Calculated properties

[DFT (PBEsol)] Pb3Mg2S4Se in Imm2, [001]–[100] shear strain: +1.5%: average nearest-neighbour interatomic distance = 2.722 Å, minimum distance from S to its nearest neighbors = 2.561 Å, largest S–ligand distance in the first coordination shell = 2.906 Å
[DFT (PBE)] Pd6Ge2Si in P-6, +1.5% shear strain between [0001] and [11-20]: average nearest-neighbour interatomic distance = 2.498 Å, minimum distance from Pd to its nearest neighbors = 2.445 Å, largest Pd–ligand distance in the first coordination shell = 3.253 Å
[DFT (PBEsol)] ordered Hf0.25Zr0.75Si in Pm, [100]–[010] shear strain: +1.2%: average nearest-neighbour interatomic distance = 2.573 Å, minimum distance from Zr to its nearest neighbors = 2.703 Å, largest Zr–ligand distance in the first coordination shell = 2.900 Å
[DFT (PBEsol)] AgNb in Cmmm, keeping the MoAg lattice: average nearest-neighbour interatomic distance = 2.637 Å, avg. NN distance at the Nb site (12 neighbors) = 2.830 Å